DFT results

rev-vdW-DF2 run on FeScCl6 in R3, rhombohedral, free-standing 2D crystal, 1 layer finished: formation energy per atom = -1.51 eV per atom
AM05 run on A-type Y2O3 in P-3m1 finished: mh* (harmonic average over directions) = 0.889 mₑ